| formula | symmetry | system | method | remark | result |
|---|---|---|---|---|---|
| IrOs3Hf4 | Im-3m | - | DFT-r2SCAN | - | cell volume per atom 17.1 A^3/atom |
| HgAg2SiTe3Se | Cm | - | ensemble Monte Carlo (on r2SCAN's valleys corrected by HSE06) | with imaginary phonons left out | electron drift velocity under an applied field of 20 kV/cm 0.684 10⁷ cm/s |
| Sn4In3Pd | I4/mmm | (1 0 0)-oriented surface | r2SCAN+rVV10 | - | E_surf 0.20 J/m2 |
| V2TiO4 | Fd-3m | - | r2SCAN+U | - | theoretical Kane energy parameter of the lowest vertical band-to-band transition 0.01 eV; theoretical energy of the absorption threshold above the fundamental gap 0.12 eV; birefringence at 589 nm 0.686; refractive index at 589 nm 3.42 |
| ZrMgN2 | I41/amd | - | PBEsol, with HSE06's band energies | - | μ(m*_DOS/m0)^(3/2) for electrons 120 cm² V⁻¹ s⁻¹; weighted hole mobility μ(m*_DOS/me)^(3/2) 150 cm² V⁻¹ s⁻¹; hole mobility perpendicular to the c axis in a tetragonal, trigonal or hexagonal crystal 160 cm² V⁻¹ s⁻¹; electron mobility along the c axis of a tetragonal, trigonal or hexagonal crystal 140 cm² V⁻¹ s⁻¹; ambipolar mobility μa 232 cm² V⁻¹ s⁻¹ |
| Sr2YNbO6 | P21/c | - | DFT-r2SCAN | without LO-TO splitting | maximum zone-center phonon frequency (no LO-TO splitting) 780 cm-1 |
| SnHgAg2TeSe3 | P1 | - | optB86b-vdW | - | calculated density 6.31 g/cm3; energy relative to the most stable decomposition products 54 meV per atom |
| BiSnGa | I4mm | (1 0 7)-oriented surface | r2SCAN+rVV10 | perhaps lowered by a distortion | E_surf 0.49 J/m2 |